monoclinic Li2Pb3PaS6 (C2/m) by r²SCAN shifted to the HSE06 gap => theoretical onset–gap separation (E_onset − E_gap) 0.37 eV, lowest photon energy with direct absorption coefficient α_dir ≥ 10 μm⁻¹ 4.33 eV, 589 nm absorption coefficient due to k-conserving transitions 0.00 per μm, ideal solar cell efficiency for a 0.5 μm thick absorber with direct absorption only 9.0 %
yellow thallium(I) iodide by r²SCAN+rVV10 shifted to the HSE06 gap => theoretical onset–gap separation (E_onset − E_gap) 0.08 eV, lowest photon energy with direct absorption coefficient α_dir ≥ 10 μm⁻¹ 3.30 eV, 589 nm absorption coefficient due to k-conserving transitions 0.00 per μm, ideal solar cell efficiency for a 0.5 μm thick absorber with direct absorption only 8.4 %
monoclinic Rb3Ca(AsO4)2 (C2/m) by r²SCAN shifted to the HSE06 gap => theoretical onset–gap separation (E_onset − E_gap) 0.11 eV, lowest photon energy with direct absorption coefficient α_dir ≥ 10 μm⁻¹ 2.61 eV, 589 nm absorption coefficient due to k-conserving transitions 0.00 per μm, ideal solar cell efficiency for a 0.5 μm thick absorber with direct absorption only 10.6 %
Na2SrCoO4 (I-4) by r²SCAN+U shifted to the HSE06 gap => theoretical onset–gap separation (E_onset − E_gap) 0.05 eV, lowest photon energy with direct absorption coefficient α_dir ≥ 10 μm⁻¹ 3.16 eV, 589 nm absorption coefficient due to k-conserving transitions 0.00 per μm, ideal solar cell efficiency for a 0.5 μm thick absorber with direct absorption only 5.5 %
Cs4Cu2BiAs (Amm2) by r²SCAN+rVV10 shifted to the HSE06 gap => theoretical onset–gap separation (E_onset − E_gap) 0.22 eV, lowest photon energy with direct absorption coefficient α_dir ≥ 10 μm⁻¹ 2.07 eV, 589 nm absorption coefficient due to k-conserving transitions 12 per μm, ideal solar cell efficiency for a 0.5 μm thick absorber with direct absorption only 23.4 %
triclinic KGeH2 (P1) by r²SCAN shifted to the HSE06 gap => theoretical onset–gap separation (E_onset − E_gap) 0.03 eV, lowest photon energy with direct absorption coefficient α_dir ≥ 10 μm⁻¹ 2.79 eV, 589 nm absorption coefficient due to k-conserving transitions 0.00 per μm, ideal solar cell efficiency for a 0.5 μm thick absorber with direct absorption only 10.5 %
NaIn2CrCl6 (P21/c) by r²SCAN+U+rVV10 shifted to the HSE06 gap => theoretical onset–gap separation (E_onset − E_gap) 0.28 eV, lowest photon energy with direct absorption coefficient α_dir ≥ 10 μm⁻¹ 4.14 eV, 589 nm absorption coefficient due to k-conserving transitions 0.00 per μm, ideal solar cell efficiency for a 0.5 μm thick absorber with direct absorption only 5.5 %
trigonal CsLiCeBr6 (P-31c) by r²SCAN+rVV10 shifted to the HSE06 gap => theoretical onset–gap separation (E_onset − E_gap) 0.16 eV, lowest photon energy with direct absorption coefficient α_dir ≥ 10 μm⁻¹ 2.88 eV, 589 nm absorption coefficient due to k-conserving transitions 0.00 per μm, ideal solar cell efficiency for a 0.5 μm thick absorber with direct absorption only 6.7 %
CsCaMnCl6 (C2) by r²SCAN+U+rVV10 shifted to the HSE06 gap => theoretical onset–gap separation (E_onset − E_gap) 0.05 eV, lowest photon energy with direct absorption coefficient α_dir ≥ 10 μm⁻¹ 2.70 eV, 589 nm absorption coefficient due to k-conserving transitions 2.3 per μm, ideal solar cell efficiency for a 0.5 μm thick absorber with direct absorption only 10.8 %
monoclinic Tl3La2HoSe6 (C2/m) by r²SCAN+rVV10 shifted to the HSE06 gap (remark: 4f levels left out) => theoretical onset–gap separation (E_onset − E_gap) 1.00 eV, lowest photon energy with direct absorption coefficient α_dir ≥ 10 μm⁻¹ 3.48 eV, 589 nm absorption coefficient due to k-conserving transitions 0.00 per μm, ideal solar cell efficiency for a 0.5 μm thick absorber with direct absorption only 4.3 %
monoclinic Ca2AlMoO5 (Cc) by r²SCAN+U shifted to the HSE06 gap => theoretical onset–gap separation (E_onset − E_gap) 1.11 eV, lowest photon energy with direct absorption coefficient α_dir ≥ 10 μm⁻¹ 3.87 eV, 589 nm absorption coefficient due to k-conserving transitions 0.00 per μm, ideal solar cell efficiency for a 0.5 μm thick absorber with direct absorption only 2.0 %
monoclinic RaRuCl6 (C2/c) by r²SCAN+rVV10 shifted to the HSE06 gap => theoretical onset–gap separation (E_onset − E_gap) 0.06 eV, lowest photon energy with direct absorption coefficient α_dir ≥ 10 μm⁻¹ 2.92 eV, 589 nm absorption coefficient due to k-conserving transitions 2.5 per μm, ideal solar cell efficiency for a 0.5 μm thick absorber with direct absorption only 13.8 %
rhombohedral TlPt2S3 (R-3m) by r²SCAN shifted to the HSE06 gap + spin-orbit coupling => theoretical onset–gap separation (E_onset − E_gap) 0.18 eV, lowest photon energy with direct absorption coefficient α_dir ≥ 10 μm⁻¹ 1.79 eV, 589 nm absorption coefficient due to k-conserving transitions 37 per μm, ideal solar cell efficiency for a 0.5 μm thick absorber with direct absorption only 29.6 %
triclinic Bi2N2Se3 (P-1) by r²SCAN shifted to the HSE06 gap + spin-orbit coupling => theoretical onset–gap separation (E_onset − E_gap) 0.24 eV, lowest photon energy with direct absorption coefficient α_dir ≥ 10 μm⁻¹ 1.22 eV, 589 nm absorption coefficient due to k-conserving transitions 51 per μm, ideal solar cell efficiency for a 0.5 μm thick absorber with direct absorption only 8.1 %
GaAlSb2 (P-4m2) by r²SCAN+rVV10 shifted to the HSE06 gap => theoretical onset–gap separation (E_onset − E_gap) 0.22 eV, lowest photon energy with direct absorption coefficient α_dir ≥ 10 μm⁻¹ 2.28 eV, 589 nm absorption coefficient due to k-conserving transitions 3.7 per μm, ideal solar cell efficiency for a 0.5 μm thick absorber with direct absorption only 24.6 %
monoclinic Ca2ZrSnN4 (P2/m) by r²SCAN shifted to the HSE06 gap => theoretical onset–gap separation (E_onset − E_gap) 0.18 eV, lowest photon energy with direct absorption coefficient α_dir ≥ 10 μm⁻¹ 2.88 eV, 589 nm absorption coefficient due to k-conserving transitions 0.00 per μm, ideal solar cell efficiency for a 0.5 μm thick absorber with direct absorption only 14.7 %
monoclinic LaAuSnTe3 (P21/m) by r²SCAN+rVV10 shifted to the HSE06 gap => theoretical onset–gap separation (E_onset − E_gap) 0.46 eV, lowest photon energy with direct absorption coefficient α_dir ≥ 10 μm⁻¹ 1.92 eV, 589 nm absorption coefficient due to k-conserving transitions 19 per μm, ideal solar cell efficiency for a 0.5 μm thick absorber with direct absorption only 18.4 %
rhombohedral BaCaBiBr (R-3m) by r²SCAN shifted to the HSE06 gap + spin-orbit coupling => theoretical onset–gap separation (E_onset − E_gap) 0.18 eV, lowest photon energy with direct absorption coefficient α_dir ≥ 10 μm⁻¹ 2.43 eV, 589 nm absorption coefficient due to k-conserving transitions 0.00 per μm, ideal solar cell efficiency for a 0.5 μm thick absorber with direct absorption only 16.9 %
orthorhombic Bi2PdO5 (Pnma) by r²SCAN shifted to the HSE06 gap => theoretical onset–gap separation (E_onset − E_gap) 0.46 eV, lowest photon energy with direct absorption coefficient α_dir ≥ 10 μm⁻¹ 1.79 eV, 589 nm absorption coefficient due to k-conserving transitions 13 per μm, ideal solar cell efficiency for a 0.5 μm thick absorber with direct absorption only 19.8 %
monoclinic RbLaPdO3 (C2/m) by r²SCAN shifted to the HSE06 gap => theoretical onset–gap separation (E_onset − E_gap) 1.13 eV, lowest photon energy with direct absorption coefficient α_dir ≥ 10 μm⁻¹ 3.54 eV, 589 nm absorption coefficient due to k-conserving transitions 0.00 per μm, ideal solar cell efficiency for a 0.5 μm thick absorber with direct absorption only 2.7 %
Ni7UO2(BO4)2(BO3)2 (Pnnm) by r²SCAN+U shifted to the HSE06 gap => theoretical onset–gap separation (E_onset − E_gap) 0.29 eV, lowest photon energy with direct absorption coefficient α_dir ≥ 10 μm⁻¹ 3.30 eV, 589 nm absorption coefficient due to k-conserving transitions 0.00 per μm, ideal solar cell efficiency for a 0.5 μm thick absorber with direct absorption only 10.7 %
monoclinic Fe6O7F5 (Pm) by r²SCAN+U shifted to the HSE06 gap => theoretical onset–gap separation (E_onset − E_gap) 0.30 eV, lowest photon energy with direct absorption coefficient α_dir ≥ 10 μm⁻¹ 2.11 eV, ideal solar cell efficiency for a 0.5 μm thick absorber with direct absorption only 17.2 %
monoclinic Dy5C2Br9 (P21/c) by r²SCAN+rVV10 shifted to the HSE06 gap (remark: 4f levels left out) => theoretical onset–gap separation (E_onset − E_gap) 0.45 eV, lowest photon energy with direct absorption coefficient α_dir ≥ 10 μm⁻¹ 2.86 eV, 589 nm absorption coefficient due to k-conserving transitions 1.1 per μm, ideal solar cell efficiency for a 0.5 μm thick absorber with direct absorption only 15.3 %
monoclinic Bi3AuO6 (P2/m) by r²SCAN shifted to the HSE06 gap => theoretical onset–gap separation (E_onset − E_gap) 0.32 eV, lowest photon energy with direct absorption coefficient α_dir ≥ 10 μm⁻¹ 3.01 eV, 589 nm absorption coefficient due to k-conserving transitions 0.00 per μm, ideal solar cell efficiency for a 0.5 μm thick absorber with direct absorption only 8.2 %
Sr2CaSnH2 (Cmcm) by r²SCAN+rVV10 shifted to the HSE06 gap => theoretical onset–gap separation (E_onset − E_gap) 0.27 eV, lowest photon energy with direct absorption coefficient α_dir ≥ 10 μm⁻¹ 1.58 eV, 589 nm absorption coefficient due to k-conserving transitions 54 per μm, ideal solar cell efficiency for a 0.5 μm thick absorber with direct absorption only 19.4 %
monoclinic VSe3 (P21/m) by r²SCAN+rVV10 shifted to the HSE06 gap => theoretical onset–gap separation (E_onset − E_gap) 0.23 eV, lowest photon energy with direct absorption coefficient α_dir ≥ 10 μm⁻¹ 1.86 eV, 589 nm absorption coefficient due to k-conserving transitions 15 per μm, ideal solar cell efficiency for a 0.5 μm thick absorber with direct absorption only 20.8 %
triclinic PdAuF6 (P-1) by r²SCAN shifted to the HSE06 gap => theoretical onset–gap separation (E_onset − E_gap) 0.51 eV, lowest photon energy with direct absorption coefficient α_dir ≥ 10 μm⁻¹ 2.35 eV, 589 nm absorption coefficient due to k-conserving transitions 0.00 per μm, ideal solar cell efficiency for a 0.5 μm thick absorber with direct absorption only 13.1 %
monoclinic vanadium(III) oxide by r²SCAN+U shifted to the HSE06 gap => theoretical onset–gap separation (E_onset − E_gap) 0.09 eV, lowest photon energy with direct absorption coefficient α_dir ≥ 10 μm⁻¹ 2.53 eV, 589 nm absorption coefficient due to k-conserving transitions 0.00 per μm, ideal solar cell efficiency for a 0.5 μm thick absorber with direct absorption only 17.5 %
CsMgVBr6 (C2) by r²SCAN+U+rVV10 shifted to the HSE06 gap => theoretical onset–gap separation (E_onset − E_gap) 0.10 eV, lowest photon energy with direct absorption coefficient α_dir ≥ 10 μm⁻¹ 4.11 eV, 589 nm absorption coefficient due to k-conserving transitions 0.00 per μm, ideal solar cell efficiency for a 0.5 μm thick absorber with direct absorption only 5.9 %
monoclinic Ba2BiCmO6 (P21/c) by r²SCAN shifted to the HSE06 gap => theoretical onset–gap separation (E_onset − E_gap) 0.43 eV, lowest photon energy with direct absorption coefficient α_dir ≥ 10 μm⁻¹ 2.88 eV, 589 nm absorption coefficient due to k-conserving transitions 0.00 per μm, ideal solar cell efficiency for a 0.5 μm thick absorber with direct absorption only 7.9 %
6H-perovskite NaBa3Ir2O9 by r²SCAN shifted to the HSE06 gap => theoretical onset–gap separation (E_onset − E_gap) 0.09 eV, lowest photon energy with direct absorption coefficient α_dir ≥ 10 μm⁻¹ 1.33 eV, 589 nm absorption coefficient due to k-conserving transitions 18 per μm, ideal solar cell efficiency for a 0.5 μm thick absorber with direct absorption only 29.5 %
monoclinic cerium(III) vanadium(III) oxide (P21/c) by r²SCAN+U shifted to the HSE06 gap => theoretical onset–gap separation (E_onset − E_gap) 0.07 eV, lowest photon energy with direct absorption coefficient α_dir ≥ 10 μm⁻¹ 3.45 eV, 589 nm absorption coefficient due to k-conserving transitions 0.00 per μm, ideal solar cell efficiency for a 0.5 μm thick absorber with direct absorption only 5.2 %